Compound	System	Functional	Remark	log10(k/s⁻¹) from the adsorbed state at 400 °C
Si(100)-(2×1) with two H per dimer, one on each dimer atom	reaction Si-H* + MoO2Cl2 → Si-MoO2Cl* + HCl at a full inhibitor layer of butylphosphonic acid (bound by BuPO3H2 + H* → PC4H10O3* + H2; 5.1 per nm²), less one molecule per cell,, 1.18 nm² cell, gas at 10 Pa	transition-state theory on HSE06-D3(BJ)//r2SCAN+rVV10	not checked against measurements; a higher saddle may lie on the way; from a constrained structure, not a true saddle; the true top may be higher; with estimated vibrations	-7.9